Compound, Case, Functional, Remark, "Core-level Mg 2p3/2 binding energy (from the vacuum level of the adsorbate-free surface, calibrated to one measured line) [eV]"
bare (100) face of MgO, "surface Mg atom (bonded to 5 O, and to O of the adsorbate; level with the adsorbate-free surface's top heavy atom; one of 2 alike) beside intact adsorbed CoCp(CO)2, surface coverage 0.71 nm⁻²", r2SCAN ΔSCF on r2SCAN+rVV10 geometries, "its lab check passed, but had no case like this; its calibration, in a metal, may not carry over", 53.77